DFT results

crystal, case, method, remark, longitudinal spring constant between magnesium and its nearest carbon atom among the neighbors of its relaxed and initial positions [eV/Å²], longitudinal spring constant between magnesium and its nearest silicon atom among the neighbors of its relaxed and initial positions [eV/Å²], Mg–Si stretching force constant for the 2nd to 3rd nearest Si atoms among the neighbors of Mg and of its initial site [eV/Å²], k_stretch(Mg–Si) for the 4th closest Si to Mg among those adjacent to it or to its initial site [eV/Å²]
4H-silicon carbide, "Mg on the C site, 4H, C k site, +4 charge state, off-center Mg, resembling a vacancy–interstitial pair", DFT-PBEsol, "from a small supercell, whose images affect the defect strongly; rough, as an atom is too loosely held to be harmonic", 4.3, 9.7, 7.1, 1.9